Simulation summary

Q: What does HSE06 give for a (001)-oriented surface of tetragonal In2Ba4O in I4_1/amd, #141 (7.6 Å thick)?
A: The density of states N(E) averaged over approximately EF ± 0.2 eV is 0.865 states/eV per atom.

Q: What does r2SCAN+D4 give for a (010)-oriented surface of monoclinic GaIn3N2As2 in Cm, #8 (9.6 Å thick) (remark: doubtful: it includes the strain energy of another functional's geometry)?
A: The E_surf is 0.8 J/m^2.